Simulation summary

[HSE06] Si dangling bond with mixed Ge/O/Si backbonding near the interface of a HfO2/SiO2 stack on Si0.75Ge0.25(001) pseudomorphic to Si, 0.6 Å into the Si0.75Ge0.25 from interface 1, the upper (001) face of Si0.75Ge0.25 against SiO2, total charge +1, reaction: Si-H + H in a bond of the channel → bare Si + H2 (remark: one path at one site in one model; this method missed its lab check): forward barrier = 0.85 eV, reverse barrier = 0.76 eV, reaction energy (final less initial state) = 0.10 eV
[r²SCAN+rVV10] stack of MoSe2, MoSe2 and WSe2 (bottom to top) in AbA BcB AbA stacking, site letters run upward, cations lowercase and anions uppercase, layers constrained to equal in-plane lattice constants (remark: not checked against measurements): valence band maximum relative to the vacuum above (at Γ) = -5.185 eV, share of the valence band maximum on layer 1 from the bottom = 14 %, share of the valence band maximum on layer 2 from the bottom = 56 %, share of the valence band maximum on layer 3 from the bottom = 30 %, conduction band minimum relative to the vacuum above (at K) = -3.965 eV, share of the conduction band minimum on layer 1 from the bottom = 100 %
[LAK on r²SCAN geometries] amorphous InGaZnO_x (In/Ga/Zn molar ratio 2/1/1), O atom (bonded to 2 In and 2 Zn; 2.99 Å from the defect) at interstitial H (charge -1; as a hydroxyl; nearest metals In at 2.6 Å, In at 2.7 Å, Zn at 2.8 Å, Ga at 2.8 Å and Zn at 3.2 Å) (remark: such values missed their lab check; a learned potential made the glass; it may ionize in a larger cell; metals trap two of the electrons, and in HSE06 such forms are almost never as stable as charge +1): quadrupole coupling C_Q of ¹⁷O = 1.78 MHz
[HSE06] As2Se3 in C2/m, No. 12, Si at an interstitial site (remark: a charge may not be stable; a lower state may be missing; this method missed its lab check): transition level above valence band (+4/+2) = 0.09 eV, transition level below conduction band (+4/+2) = 0.94 eV
[optB88-vdW//rev-vdW-DF2] P2 adsorbate on the aluminum-terminated (001) face of θ-CuAl2 (remark: the same calculation in rev-vdW-DF2 missed its lab check; the surface itself rearranges; some starts fell apart, so it may be short-lived): formation energy (against PH3(g) and H2(g)) = -1.83 eV
[rev-vdW-DF2 with HSE06 band edges] zincblende BAs, Ge substituting for B, atoms exchanged with reservoirs of the pure elements (remark: not checked against measurements): formation energy with Fermi level in mid gap = 2.25 eV, most stable charge with Fermi level in mid gap = 1 e
[r2SCAN] vacant N site near the boundary between SiO2 and GaN(1-100), 1.8 Å from interface 2 on the GaN side, site with 4 Ga neighbors (remark: one site in one model; the defect moves or rebonds away from this site; the same calculation in HSE06 missed its lab check): effective correlation energy U (charge 0) = -0.98 eV
[r2SCAN] Cl at an interstitial site in amorphous In-Ga-Zn oxide (In:Ga:Zn = 1:1:2 at. ratio), site that at charge -1 holds Cl as chloride bridging three Zn cations at 2.25, 2.37 and 2.55 Å, Fermi energy at the conduction band bottom, half of one Cl2 molecule as reference (remark: a learned potential made the glass; not checked against measurements; one site in one model): formation energy (charge -1) = -0.67 eV
[HSE06] monoclinic HfO2, La substituting for Hf, charge +2, spin 3/2, about C1 symmetry, nucleus: O with 2 Hf at 2.05 to 2.22 Å, 1 O at 2.31 Å and 1 La at 2.35 Å, 5.96 Å from the atom with the most spin, mean of 2 alike (remark: a lower, rearranged state exists): net p spin on the atom (in its PAW sphere) = 0.432 electrons
[HSE06] single O atom adsorbed on a suspended 2H-WS2 monolayer (remark: not checked against measurements): formation energy when neutral (from O2 gas) = -0.19 eV
[r²SCAN+rVV10] SiH2I2 adsorbed on a bare TiSi2 (C54) (001) slab, molecularly adsorbed at 0.64 per nm² (remark: the thin slab distorts; the surface is metastable, as it has a lower form; at best metastable, as a reacted form is lower in r2SCAN+rVV10): deformation energy of the surface = 0.06 eV, deformation energy of the adsorbate = 0.06 eV, interaction energy of the deformed adsorbate and surface = -1.49 eV, nonlocal dispersion term of the adsorption energy = -0.47 eV, zero-point energy change on adsorption = -0.01 eV, highest harmonic wavenumber of the adsorbate = 2231 cm-1
[transition-state theory on optB88-vdW//r²SCAN+rVV10] bare Cu(111), reaction Hf(NMe2)4 → Hf(NMe2)3* + NMe2* (Hf(NMe2)4 = tetrakis(dimethylamido)hafnium) at a full inhibitor layer of diethyl sulfide (bound by Et2S → C4H9S* + ½ H2; 2.7 per nm²), less one molecule per cell,, 1.48 nm² cell, gas at 10 Pa (remark: not checked against measurements; an unconfirmed saddle; the inhibitors move aside, over an unknown barrier; with estimated vibrations): log10 of the rate constant of the reaction from the adsorbed state in s⁻¹ (250 °C) = -2.5